First-principles data

## Mn2 O5 W1 (C2/c)
r2SCAN+U results
mean Bader effective charge QB of Mn: 1.57 e
mean Bader effective charge QB of W: 3.21 e
mean Bader effective charge QB of O: -1.27 e

## Bi2ZnCrO6 (P1)
r2SCAN+U results
mean Bader effective charge QB of Bi: 1.94 e
mean Bader effective charge QB of Zn: 1.36 e
mean Bader effective charge QB of Cr: 2.04 e
mean Bader effective charge QB of O: -1.21 e